Simulation summary

InSb-IV (Cmcm), Fe substituting for In (site 2 of 2), 1 in 12 | AM05 | DOS within ~0.4 eV of EF: 0.481 states/eV per atom | spin polarization near EF: -18.95 % | cell spin magnetic moment: 2.799 Bohr magnetons | largest local magnetic moment (spin contribution): 2.673 Bohr magnetons
magnesium rhodium cobalt silicide MgRhCoSi (#216) | LDA | DOS within ~0.2 eV of EF: 0.464 states/eV per atom | Fermi velocity averaged over the Fermi surface: 3.358 10⁵ m/s
intermetallic Ca2AgGa5 (#63) | HSE | DOS within ~0.4 eV of EF: 0.257 states/eV per atom
calcium palladium oxide Ca4PdO6 (#167), Mg_{Ca} (6-fold site), 1 out of 16 | MS-B86bl (remark: doubtful: it includes the strain energy of another functional's geometry) | energy of substitution: 0.50 eV
zirconium tin oxide Zr6Sn2O (#128), Ti_{Zr} (13-fold site), 1 out of 24 | GGA-PBEsol | DOS within ~0.4 eV of EF: 0.735 states/eV per atom
MgIr4, (110) film, about 13 Å thick ({210} on the underlying cubic axes), with Pt for the outermost Ir | r²SCAN | DOS within ~0.2 eV of EF: 0.920 states/eV per atom
magnesium zinc oxide Mg6ZnO7 (#139) | r²SCAN | formation energy per atom: -2.83 eV/atom
copper iridium sulfide CuIrS2 (#12), (100) facet, 17.5 Å thick | GGA-PBEsol | E_surf: 0.92 J/m^2
hafnium nickel germanide Hf2NiGe2 (#12), (001) facet, 8.5 Å thick | r²SCAN | E_surf: 1.85 J/m^2
Mg2Cd2HgSeTe4 (#8) | LDA (remark: doubtful: it includes the strain energy of another functional's geometry) | mixing energy relative to Cd4HgSeTe4 and Mg4HgSeTe4 in the Imm2 structure: 1.949 meV/atom
TaCo4Ag (F-43m), neutral Ag-on-Ta antisite, 24-atom cell, from the pure elements | r²SCAN | formation energy E_f: 1.29 eV
Ir2Ni8Zn (C2/m), Pt substituting for Ir, 1 in 6 | r2SCAN+rVV10 (remark: doubtful: it includes the strain energy of another functional's geometry) | energy of substitution: -0.07 eV
Pt2IBr2Cl3 (Cc) | PET-OMat-S+D3(BJ) (machine-learned potential) | GH: 9.56 GPa | E_VRH: 24.67 GPa | ω_max(Γ) of the simulation cell: 328.7 1/cm | mixing energy relative to PtI2Br and PtBrCl2 in the C2/c structure: 6.101 meV/atom | Poisson's ratio (Hill): 0.291 | longitudinal sound speed in the polycrystalline material: 2.304 km s⁻¹
HC2N3 (Cmc21), neutral N interstitial, 48-atom cell | optB86b-vdW | cell spin magnetic moment: 1 Bohr magnetons | largest local magnetic moment (spin contribution): 0.486 Bohr magnetons
intermetallic Rh3Cu (#139), Li_{Cu}, 1 out of 8 | r²SCAN | unit-cell parameter a: 3.741 Å | c: 7.558 Å | mean distance between the dopant and its 12 nearest neighbours: 2.650 Å | volume change per atom: -0.150 %
Sc6Sb3AsSe2 (#12), (010) facet, 5.9 Å thick | r²SCAN | E_surf: 1.02 J/m^2
intermetallic Pd4Au3 (#71) | optB88-vdW | DOS within ~0.2 eV of EF: 1.143 states/eV per atom
TiSnS2Se2 (#44), Sb_{Ti}, 1 out of 6 | MACE-MPA-0 (machine-learned potential) | energy of substitution: 3.09 eV
intermetallic Nb6MoCr (#139) | GGA-PBEsol | cell volume per atom: 16.4 Å3/atom
intermetallic Zr8Bi (#139), V_{Zr}^0 (next to 1 Bi and 11 Zr), supercell of 27 atoms, under zirconium-rich conditions | r²SCAN | formation energy E_f: 2.32 eV
Ba2SrMnSO5 (I4mm) | GGA-PBEsol | cell volume per atom: 17.4 Å3/atom
MnPt2Ni5 (Pmmm) | BEEF-vdW | DOS within ~0.4 eV of EF: 1.323 states/eV per atom | spin polarization near EF: -27.63 % | largest local magnetic moment (spin contribution): 3.303 Bohr magnetons
potassium gold phosphide K2AuP (#63), Se_{P}, 1 out of 8 | AM05 (remark: doubtful: it includes the strain energy of another functional's geometry) | energy of substitution: -0.31 eV
cadmium mercury zinc sulfide CdHgZn2S4 (#111), V_{Hg}^0, supercell size: 32 atoms | WC (remark: doubtful: the moment doesn't fit the electron count, so bands are partly filled on this k-mesh) | cell spin magnetic moment: 0.987 Bohr magnetons | largest local magnetic moment (spin contribution): 0.174 Bohr magnetons
intermetallic Sc2Pt2In (#127) | GGA-PBEsol | bulk modulus: 128 GPa
strontium platinum silicide Sr2Pt4Si3 (#119) | GGA-PBEsol | min. optical phonon freq. at Γ (imag. as negative): 60.58 1/cm
intermetallic MnRuNiAl (#216), Ni_{Mn}^0, 32-atom supercell, referenced to the pure elements | PET-OMat-S (machine-learned potential) | formation energy E_f: 0.55 eV
niobium tin platinum sulfide NbSnPtS6 (#156), Ta_{Pt}, 1 out of 4 | r²SCAN | DOS within ~0.4 eV of EF: 0.336 states/eV per atom
pyrochlore Lu2Sn2O7 | GGA-PBEsol | formation energy per atom: -2.64 eV/atom
Ti6CuSe2 (P-62m) | r2SCAN+SOC | cell volume per atom: 15.7 Å3/atom
scandium zirconium tantalum oxide ScZrTaO6 (#102), (100) facet, 7.2 Å thick | HSE | E_surf: 1.20 J/m^2
intermetallic Au2Cu (#139), (001) facet, 11.4 Å thick | HSE (remark: doubtful: it includes the strain energy of another functional's geometry) | E_surf: 0.77 J/m^2